Simulation summary

scheelite-type barium tungsten oxide by HSE06 → calculated band-gap energy 5.84 eV